HfF4 adsorbed on Si(100)-(2×1), with one OH and one H on each dimer, and every OH on the same side of the row (coverage 0.85 per nm², intact) was studied in ωB97M-V//r2SCAN+rVV10 (remark: not checked against measurements), where its binding energy to the surface (negative if bound) equals -1.65 eV.

2,3-dimethyl-1,3-butadiene adsorbed on hydroxylated α-Al2O3(0001), with 15.3 bridging OH per nm² (adsorbed without dissociation, 0.73/nm²) was studied in ωB97M-V//r2SCAN+rVV10 (remark: not checked against measurements), where its binding energy to the surface (negative if bound) equals -0.73 eV.

Within ωB97M-V//r2SCAN+rVV10, COS adsorbed on the hydroxylated monoclinic HfO₂ (1̄11) surface (2.3 terminal OH/nm² and 2.3 bridging OH/nm²) (adsorbed without dissociation, 0.76/nm²) (remark: not checked against measurements; at best metastable, as a reacted form is lower in r2SCAN+rVV10) is found to have a binding energy to the surface (negative if bound) of -0.83 eV.

Within r2SCAN+rVV10, (3-aminopropyl)triethoxysilane adsorbed on α-cristobalite SiO2(101) with 4.9 single silanols per nm² (adsorbed without dissociation, 0.61/nm²) (remark: this method missed its lab check) is found to have a binding energy to the surface (negative if bound) of -1.61 eV.

Al(CH3CH(CH2)CH3)2(acac) adsorbed on Al-terminated RuAl(100) (acac: acetylacetonate) was studied in rev-vdW-DF2 (remark: this method missed its lab check), where its ΔE_ads (negative for stable adsorption) equals -2.91 eV and its ΔE_form (ref. Al(s), CH₄(g), H₂O(g), H₂(g)) equals 5.63 eV.

Within RPBE, atomic O adsorbed on bare θ-TaN(0001), ending in Ta (1.12/nm² coverage) (remark: the same calculation in r2SCAN+rVV10 missed its lab check; the surface is metastable, as it has a lower form) is found to have a binding energy to the surface (negative if bound) of -7.94 eV and an adsorption energy relative to ½ O₂ of -5.04 eV.

Within rev-vdW-DF2//r2SCAN+rVV10, SiH₂I₂ on the wurtzite ZnO(101̄0) facet, hydroxylated with 3.0 terminal and 3.0 bridging OH per nm² and carrying 3.0 H₂O per nm² (adsorbed without dissociation, 0.75/nm²) (remark: not checked against measurements; at best metastable, as a reacted form is lower in r2SCAN+rVV10) is found to have a binding energy to the surface (negative if bound) of -1.01 eV.

Within r2SCAN+rVV10//rev-vdW-DF2, PH₃ on β-Mo₂N(001) with both Mo and N atoms in the terminating layer (remark: the same calculation in rev-vdW-DF2 missed its lab check) is found to have a ΔE_ads (negative for stable adsorption) of -1.37 eV.

Within optB88-vdW//rev-vdW-DF2, H₂ on Co/Si-terminated CoSi(100) (remark: the same calculation in rev-vdW-DF2 missed its lab check) is found to have a ΔE_ads (negative for stable adsorption) of -0.59 eV.

PH₃ adsorbed on the amorphous InGaZnO₄ surface carrying 6.9 OH per square nanometre (adsorbed without dissociation, 0.86/nm²) was studied in RPBE-D3//r2SCAN+rVV10 (remark: not checked against measurements; one small patch, and a learned potential made the glass; the surface is metastable, as it has a lower form), where its binding energy to the surface (negative if bound) equals -0.38 eV.

Within optB88-vdW//rev-vdW-DF2, CH3C(CH2)CH3 adsorbed on Al-terminated θ-CuAl2(001) (remark: the same calculation in rev-vdW-DF2 missed its lab check) is found to have a ΔE_ads (negative for stable adsorption) of -1.04 eV and an E_f (vs. CH₄(g), H₂(g)) of 2.23 eV.

Within rev-vdW-DF2//r2SCAN+rVV10, Pt(MeCp)Me3 adsorbed on bare bixbyite In2O3(111) (coverage 0.56 per nm², intact) (remark: not checked against measurements) is found to have a binding energy to the surface (negative if bound) of -0.99 eV.

Ru(C6H6)(chd) adsorbed on Ru(0001) precovered with 3.8 CO per nm² (1.59 nm² cell, chd: 1,3-cyclohexadiene) was studied in RPBE//rev-vdW-DF2 (remark: the same calculation in rev-vdW-DF2 missed its lab check on clean surfaces), where its ΔE_ads (negative for stable adsorption) equals 0.19 eV and its adsorption energy penalty vs. the clean surface (positive = weaker binding) equals -0.01 eV.

Within RPBE-D3//r2SCAN+rVV10, BuOH adsorbed on bare α-MoO3(010) (adsorbed without dissociation, 0.77/nm²) is found to have a binding energy to the surface (negative if bound) of -0.38 eV.

O3 adsorbed on bare InP(110) (coverage 0.68 per nm², intact) was studied in RPBE-D3//r2SCAN+rVV10 (remark: the same calculation in r2SCAN+rVV10 missed its lab check; at best metastable, as a reacted form is lower in r2SCAN+rVV10), where its binding energy to the surface (negative if bound) equals -0.95 eV.

SiCl₃CH₂CHCH₂ on the Si-terminated IrSi(011) surface (axes b < a < c) was studied in RPBE//rev-vdW-DF2 (remark: the same calculation in rev-vdW-DF2 missed its lab check), where its ΔE_ads (negative for stable adsorption) equals -0.09 eV and its formation energy relative to CH₄(g), SiH₄(g), HCl(g) and H₂(g) equals 1.04 eV.